DFT results

FeGe2 in I4/mcm, +1.6% biaxial strain in the (110) plane by DFT-LDA => magnetic moment 0.39 μB per atom
K2GeH6 in Fm-3m, no. 225 by DFT-LDA => electron effective mass 0.37 electron masses
Ag2Pb2BrCl5 in Cm, no. 8 by HSE06 hybrid DFT => computed band gap 3.75 eV
V4Fe5CoAl2 in I4/mmm, no. 139 by r2SCAN meta-GGA (remark: doubtful) => volume 11.6 Å³ per atom
SiGe4C in P3m1, no. 156, +2.25% strain along [1-100], no Poisson relaxation by r2SCAN meta-GGA => density of states within about 0.2 eV of the Fermi level 0.073 states/eV per atom, energy relative to the unstrained cell 4.656 meV/atom, uniaxial stress, positive in tension 3.472 GPa
IrZnIn2 in P63/mmc by optB88-vdW => density of states within about 0.2 eV of the Fermi level 0.232 states/eV per atom
InGaS2Se in Cm, no. 8, (001) biaxial strain, ε = +1.5% by MACE-MPA-0 (machine-learned potential) => energy relative to the unstrained cell 1.958 meV/atom, mean in-plane stress, positive in tension 0.784 GPa
CsRb3Se2 in P-4m2, no. 115 by HSE06 hybrid DFT => volume 45.5 Å³ per atom
WVN in P2/m by DFT (PBEsol) => phonon-limited resistivity at 300 K 48.0 μΩ cm
CuInSi2O6 in R32, no. 155 by r2SCAN meta-GGA => lattice constant a 4.963 Å, lattice constant c 12.32 Å, density 6.264 g/cm³, mean distance to the nearest neighbour 1.859 Å
Cs6B2SO5 in Pm by MACE-MPA-0 (machine-learned potential) => shear modulus (Hill average) 3.99 GPa, Young's modulus (Hill average) 10.51 GPa, highest zone-centre vibration of the computed cell 1247 cm⁻¹, energy of mixing from Cs3BO3 and Cs3BS3 in the P63/m structure 11.89 meV/atom, Poisson's ratio (Hill average) 0.316, longitudinal speed of sound in a polycrystal 2.131 km/s
Sr3CaS3O in P4/mmm, no. 123 by r2SCAN meta-GGA => volume 24.5 Å³ per atom